Fr3IrF6 (space group Fm-3m) by HSE12s -> theoretical min. direct gap 4.242 eV
K1 Rb1 Se5 (space group Cm), (0 1 0) slab, 21.0 Å thick layer by HISS -> theoretical min. direct gap 2.025 eV
InAl3N4 (space group R3m), (11-20) surface, 6.4 Å film by MVS -> theoretical min. direct gap 2.114 eV
Ac1 H1 O1 (space group F-43m), (1 1 0) slab, 4.1 Å thick layer by SCAN -> theoretical min. direct gap 3.674 eV
Ba1 Cd1 O1 S1, (11-20)-cut slab, ca. 8 Å thick, in the ordered crystal's own setting, outermost Ba sites occupied by Pb by r2SCAN -> theoretical min. direct gap 2.908 eV
MgHgSe2 (space group Cm), (010) surface, 4.3 Å film by HSE03 -> theoretical min. direct gap 2.606 eV
SnGeSe4 (space group C2/c) by HSE12 -> theoretical min. direct gap 1.261 eV
Cl4 Na1 O1 Ta1 (space group C2/m), free-standing 2D crystal, 1L by r2SCAN+rVV10 -> theoretical min. direct gap 3.418 eV
lithium zinc phosphate (LiZnPO4) (space group I-4) by SCAN -> theoretical min. direct gap 5.664 eV
As4 Ga5 Sb1 (space group I-4), (1 0 0) slab, 18.2 Å thick layer by r2SCAN+D3(BJ)-ATM -> theoretical min. direct gap 1.279 eV
Cu1 La1 O3 (space group Pbcm), (0 1 0) slab, 19.0 Å thick layer by vdW-DF3-opt1 -> theoretical min. direct gap 0.899 eV
KCl2 (space group C2/m), (010) surface, 8.6 Å film by LDA -> theoretical min. direct gap 2.230 eV